Calculated properties

- TmPd2Si [Pnma]: r²SCAN (remark: 4f moments left out) magnetic moment 0.00 μB per atom